Computed values

[DFT (r2SCAN)] Ca3Cu3(PO4)4 [P21/c]: hole mass (along b) = 1.6 m_e, hole mass (along a) = 30 m_e
[DFT (r2SCAN)] K2TlGaO4 [I-4]: electron mass (in the ab plane) = 0.48 m_e, electron mass (along c) = 0.42 m_e
[DFT (r2SCAN)] Na4AgPu3S8 [R-3m]: magnetisation = 0.42 T, spin polarisation at Fermi level = 100 %
[DFT (r2SCAN)] Sr4Pt3Ge [Pmm2]: interband ε2 (0.5 eV) = 21, interband ε2 (0.75 eV) = 18, interband ε2 (1 eV) = 16, interband ε2 (1.25 eV) = 13, interband ε2 (1.5 eV) = 14, interband ε2 (2 eV) = 10
[DFT (r2SCAN)] ZrFe2SiP [I4mm]: field gradient Vzz (Si) = 2.62 ×10²¹ V/m², field gradient's asymmetry (Si) = 0.00, field gradient Vzz (P) = 2.92 ×10²¹ V/m², field gradient's asymmetry (P) = 0.00
[DFT (r2SCAN)] Sc6AgGa5 [Cmmm]: interband ε2 (0.5 eV) = 20, interband ε2 (0.75 eV) = 18, interband ε2 (1 eV) = 22, interband ε2 (1.25 eV) = 37, interband ε2 (1.5 eV) = 32, interband ε2 (2 eV) = 24
[DFT (r2SCAN)] Mg4Pt5Sb4 [R3m]: wavelength (dip in reflectance) = 510 nm, reflectance (dip in reflectance) = 36 %
[DFT (r2SCAN)] Ca4GaP [P4/mmm]: plasma frequency = 1.08 eV, rms Fermi velocity = 2.07 ×10⁵ m/s, resistivity times mean free path = 104 ×10⁻¹⁶ Ω m², lowest plasma frequency = 1.04 eV, highest plasma frequency = 1.17 eV, resistivity times mean free path along best axis = 95.3 ×10⁻¹⁶ Ω m²
[hybrid DFT (HSE06)] Ba2CuAu3As4 [P-4m2]: calculated band gap = 0.0 eV
[r2SCAN+U] Mg2MnTaO6 [P1]: electron mass (at 15° from [101]) = 0.81 m_e, electron mass (at 19° from [10−1]) = 1.1 m_e, electron mass (at 4° from the normal to the ac plane) = 14 m_e
[DFT (r2SCAN)] Zr2Se [Pnnm]: colour CIELAB (L*) = 77, colour CIELAB (a*) = 0.00, colour CIELAB (b*) = 3, colour CIELAB (C*) = 3
[DFT (r2SCAN)] primitive tetragonal ErRh4B4: nearest neighbours (B–B) = 1.80 Å, nearest neighbours (Rh–B) = 2.19 Å, nearest neighbours (Er–Rh) = 2.93 Å
[r2SCAN+rVV10] C12H22N4O2 [Fdd2]: field gradient Vzz (O) = -12.7 ×10²¹ V/m², field gradient's asymmetry (O) = 0.46, quadrupole coupling size (O) = 7.86 MHz, highest NQR line (O) = 2.27 MHz
[DFT (r2SCAN)] Ca2Te2O7 [Cm]: electron mass (at 9° from [101]) = 1.2 m_e, electron mass (along b) = 1.5 m_e, electron mass (at 26° from c) = 1.6 m_e
[DFT (r2SCAN)] Zr4Fe2Ga5 [P2/m]: magnetisation = 0.18 T, spin polarisation at Fermi level = 18 %
[r2SCAN+rVV10] Cs3Sc3PaSe8 [R-3m]: sizes of spin moments (with spin-orbit coupling, Pa) = 0.85 μB